Cu4 Ni1 Pt5 in P4/mmm by EAM (force field) => elastic stiffness constant C44 83.03 GPa, Poisson's ratio (Voigt–Reuss–Hill average) 0.376, longitudinal wave velocity of the polycrystalline aggregate 4.007 km/s, isotropic aggregate VS 1.784 km/s, Debye temperature derived from elastic moduli 256.6 K